With ωB97X-D3(BJ), we obtain for gaseous Hf(NMe2)3(OAc) (name: (acetato)tris(dimethylamido)hafnium) a shortest Hf-N distance (center to ligand) of 2.032 Å, a longest Hf-N distance (center to ligand) of 2.047 Å, a shortest Hf-O distance (center to ligand) of 2.246 Å, a longest Hf-O distance (center to ligand) of 2.252 Å, a smallest N-Hf-N angle of 104 degrees and a largest N-Hf-N angle of 113 degrees.